Q: What does r²SCAN give for molybdenum substitution for cobalt at the CoSi2(001)/Si(001) interface with half an atomic plane of Co (1.69×10¹⁴ per cm²) (remark: another sort of site lies lower; the contact is strongly strained; a lone dopant may differ; an idealized interface; this method failed its lab check)?
A: The segregation energy from bulk CoSi2 is -0.70 eV.

Task: estimate the r²SCAN result for Lu3Si5 on H-terminated diamond(111).
Answer: interface energy E_int 0.24 J m-2

Q: What does r2SCAN with HSE06 band edges give for TiN in contact with O-terminated diamond(110) (remark: this method failed its lab check)?
A: The n-type Schottky barrier height is 3.36 eV and the p-type Schottky barrier height is 1.94 eV.

Q: What does r2SCAN+rVV10 give for Au(111) on Mg2SiO4(100) (olivine structure)?
A: The interfacial spacing d is 2.37 Å.

Q: What does HSE06 + spin-orbit coupling give for the interface of Hg0.5Mg0.5Te with CdTe, strained to CdTe (110)?
A: The conduction band offset of CdTe with respect to Hg0.5Mg0.5Te is 0.173 eV, the valence band offset of Hg0.5Mg0.5Te with respect to CdTe is -0.060 eV, the calculated bandgap of Hg0.5Mg0.5Te is 1.154 eV and the calculated bandgap of CdTe is 1.266 eV.

Task: estimate the HSE06 + spin-orbit coupling result for the interface of Zn0.875Cd0.125S0.5625Te0.4375 with Hg0.375Zn0.625S0.4375Se0.5625, strained to Cd0.5625Mg0.4375S (001).
Answer: conduction band offset of Hg0.375Zn0.625S0.4375Se0.5625 with respect to Zn0.875Cd0.125S0.5625Te0.4375 -0.996 eV, valence band offset of Zn0.875Cd0.125S0.5625Te0.4375 with respect to Hg0.375Zn0.625S0.4375Se0.5625 0.366 eV, calculated bandgap of Zn0.875Cd0.125S0.5625Te0.4375 2.027 eV and calculated bandgap of Hg0.375Zn0.625S0.4375Se0.5625 1.397 eV

Task: estimate the r2SCAN+rVV10 with HSE06 band edges result for the hexagonal BN(0001)/tetragonal Ba3In2O6(001) heterojunction.
Answer: valence band offset of BN with respect to Ba3In2O6 -1.39 eV and conduction band offset of BN with respect to Ba3In2O6 2.01 eV

Task: estimate the r2SCAN+rVV10 with HSE06 band edges result for F-43m GaP(110) on Fd-3m Co3O4(110).
Answer: valence band offset of GaP with respect to Co3O4 0.82 eV and conduction band offset of GaP with respect to Co3O4 -0.17 eV

Q: What does r2SCAN+rVV10 with HSE06 band edges give for Fm-3m Co2MnSi(211) on P21/c La2SiO5(10-1) (remark: this method failed a lab check: a barrier's change between two metals on one substrate)?
A: The n-type Schottky barrier height is 2.23 eV and the p-type Schottky barrier height is 4.01 eV.

Q: What does r2SCAN+rVV10 with HSE06 band edges give for the cubic HfO2(110)/cubic ZrCoBi(110) heterojunction?
A: The valence band offset of HfO2 with respect to ZrCoBi is -3.60 eV and the conduction band offset of HfO2 with respect to ZrCoBi is 0.54 eV.

Task: estimate the r2SCAN+rVV10 with HSE06 band edges result for the cubic K3AuO(110)/orthorhombic FeP2(010) heterojunction.
Answer: valence band offset of K3AuO with respect to FeP2 0.64 eV and conduction band offset of K3AuO with respect to FeP2 0.44 eV

Task: estimate the r²SCAN result for CuGa2 on AlGaN2(0001).
Answer: interface energy E_int 0.93 J m-2

Q: What does r2SCAN with HSE06 band edges give for Ti5Si3 in contact with CdS(000-1) (remark: this method failed a lab check: a barrier's change between two contacts on one III–V crystal; this method failed a lab check: a barrier's change between two nitrides or other such compounds on Si or Ge)?
A: The n-type Schottky barrier height is 0.44 eV and the p-type Schottky barrier height is 1.73 eV.

Q: What does r2SCAN+rVV10 give for the cubic LaMg2(110)/tetragonal Bi2O2Te(103) interface (remark: this method failed a lab check: work of separation)?
A: The interface separation energy is 2.18 J m-2.

Task: estimate the r2SCAN+rVV10 result for the hexagonal PtSn(10-10)/GaSe(0001) (P63/mmc) interface.
Answer: shortest interatomic distance across the interface 3.24 Å and dipole potential step across the interface 0.26 eV

Task: estimate the r2SCAN+rVV10 result for the cubic ZrIr3(100)/TiO2(112) (I41/amd) interface.
Answer: shortest interatomic distance across the interface 1.98 Å and dipole potential step across the interface -0.99 eV